amorphous SiO2 with 4.1×10¹⁴ OH/cm², reaction OH* + BuPO3H2 → O2P(OH)Bu* + H2O (BuPO3H2 = butylphosphonic acid), A = 1.45 nm² per cell
functional: r2SCAN+rVV10
remark: one patch of a glass that a learned potential made; the slab has a lower form
length of the new Si-O bond in the product: 1.64 Å

amorphous indium gallium oxide with an atomic In:Ga ratio of 1:5, Ga atom (bonded to 4 O; 1.72 Å from the defect) at an O vacancy (charge +2; the missing O was bonded to 3 Ga; nearest metals Ga at 1.7 Å, Ga at 2.1 Å, Ga at 2.2 Å, Ga at 2.4 Å and Ga at 3.2 Å)
functional: r2SCAN
remark: such values missed their lab check; a learned potential made the glass
⁷¹Ga quadrupolar coupling constant C_Q: -16.7 MHz
EFG asymmetry parameter η: 0.23

Pd2B (space group Pnnm)
functional: optB88-vdW//rev-vdW-DF2
remark: not checked against measurements; counts from a falsely ferromagnetic state of an element
Δ_fH at T = 298 K within the harmonic approximation: -0.250 eV atom⁻¹

5-layer MoS2 slab with the stacking sequence AbA-CaC-AcA-CbC-BcB, sites labeled bottom to top, uppercase for anions and lowercase for cations
functional: optB86b-vdW
remark: not checked against measurements
lattice constant a (taken from the isolated layer and kept fixed): 3.161 Å
binding energy per pair of adjacent layers: 25.28 meV/Å^2
potential step (top vacuum minus bottom vacuum): -0.1 mV
vertical electric polarisation P_2D (upwards taken as positive): -0.001 pC/m

Al(100) surface carrying 0.8 adsorbed hydrogen atoms per nm², with no termination before adsorption, reaction 1/2 H2(g) → H(surface), surface area of 1.27 nm² per cell
functional: r2SCAN+rVV10
remark: this method missed its lab check
average ΔE of reaction over the coverage range from zero to the present coverage: 0.04 eV

F⁻ + MoCl2⁺ ion-pair channel of gas-phase MoFCl2 under electron impact
functional: ωB97M-V//ωB97X-D3(BJ)
remark: not checked against measurements
thermodynamic threshold (T = 0 K): 10.57 eV

2H-MoSe2, interstitial Ni atom
functional: HSE06
remark: a lower state may be missing; a further charge may be stable; this method missed its lab check
q_max (stable charge states): 1 e
lowest stable defect charge state: 0.00 e

amorphous Ta2O5 with 4.7 OH per nm², reaction C4H12NSi* + H2O → C4H13NOSi + H* at a full inhibitor layer of bis(dimethylamino)dimethylsilane (bound by SiMe2(NMe2)2 + H* → SiC4H12N* + C2H7N; 3.1 per nm²), 1.27 nm² cell
functional: r2SCAN+rVV10
remark: one patch of a glass that a learned potential made; the slab has a lower form
length of the new H-O bond in the product: 0.96 Å